Simulation summary

Q: What does optB88-vdW give for the (100) surface of Ti3TaW4 in Cmm2 (7.9 Å film) (remark: doubtful: it includes the strain energy of another functional's geometry)?
A: The surface energy is 2.91 J/m2.

Q: What does LDA give for the (100) surface of Mn2Hg5 in P4/mbm (9.7 Å film) (remark: doubtful: it includes the strain energy of another functional's geometry)?
A: The surface energy is 1.48 J/m2.

Q: What does r²SCAN give for the (110) surface of YSO in Cmce (7.7 Å film)?
A: The surface energy is 1.17 J/m2.

Task: estimate the LDA result for a (10-10)-oriented surface of Ti2Ge in #189 (6.0 Å thin film) (remark: doubtful: it includes the strain energy of another functional's geometry).
Answer: surface energy 2.60 J/m2

Task: estimate the HSE12s result for a (10-10)-oriented surface of hexagonal Laves phase V2Zr (13.4 Å thin film) (remark: doubtful: it includes the strain energy of another functional's geometry).
Answer: surface energy 1.87 J/m2

Task: estimate the MACE-MPA-0 (machine-learned potential) result for a (10-10)-oriented surface of ZrLa2CaO6 in #148 (5.2 Å thin film).
Answer: surface energy 0.96 J/m2

Task: estimate the PET-OMAD-S (machine-learned potential) result for a (11-20)-oriented surface of BiZrHfSb in #164 (4.1 Å thin film).
Answer: surface energy 0.84 J/m2

Q: What does HSE03 give for the (11-20) surface of CoAl in P3m1 (6.7 Å film) (remark: doubtful: it includes the strain energy of another functional's geometry)?
A: The surface energy is 1.56 J/m2.

Q: What does r²SCAN give for a (100)-oriented surface of AuPd5 in #12 (9.0 Å thin film)?
A: The surface energy is 1.43 J/m2.

Task: estimate the r²SCAN result for the (100) surface of Ta3Ni4 in I4/mmm (4.7 Å film).
Answer: surface energy 3.17 J/m2

Task: estimate the r²SCAN result for a (10-10)-oriented surface of CdPb5S6 in #164 (7.1 Å thin film).
Answer: surface energy 0.40 J/m2

Q: What does r²SCAN give for a (101)-oriented surface of Pb2AlZr5 in #140 (9.9 Å thin film)?
A: The surface energy is 1.59 J/m2.